DFT results

According to GGA-PBEsol, spinel CuRh₂Se₄ (biaxially strained by -1% in the (110) plane) has a V/N of 19.0 Å3/atom. According to r²SCAN, cementite-type trinickel carbide (+1.2% axial strain in the [001] direction) has a V/N of 9.1 Å3/atom. According to Stillinger-Weber (force field), tetragonal ordered Cd₀.₂Zn₀.₈S (I4̄m2) has a V/N of 20.7 Å3/atom. According to PET-MAD-S 1.6 (machine-learned potential), Hf3NbSe8 (C2/m) has a V/N of 24.7 Å3/atom.